Simulation summary

- monoclinic Al2CaO4 [P2_1/m]: r2SCAN band gap pressure coefficient 16.1 meV/GPa, calculated ∂E_g/∂(ln V) -2.70 eV, calculated dE_g^dir/d ln V -8.33 eV, inverse volume compressibility 168 GPa
- monoclinic ordered Hg0.5Zn0.5Se [Cm]: r²SCAN+rVV10 band gap pressure coefficient 39.2 meV/GPa, calculated ∂E_g/∂(ln V) -2.34 eV, calculated dE_g^dir/d ln V -2.34 eV, inverse volume compressibility 59.8 GPa